Simulation summary

1. Nb2Ni2GeSi (space group Pmc21): r2SCAN C11 306 GPa, C12 180 GPa, C13 167 GPa, C22 333 GPa, C23 118 GPa, C33 343 GPa
2. Al4Au4La (space group P4_2/nmc): r2SCAN 5d orbital population per La atom (occupied states) 2.1, EF-referenced center of mass of the occupied La 5d partial DOS -2.48 eV, 4f orbital population per La atom (occupied states) 0.2, EF-referenced center of mass of the occupied La 4f partial DOS -2.04 eV, 5d orbital population per Au atom (occupied states) 9.6, EF-referenced center of mass of the occupied Au 5d partial DOS -5.53 eV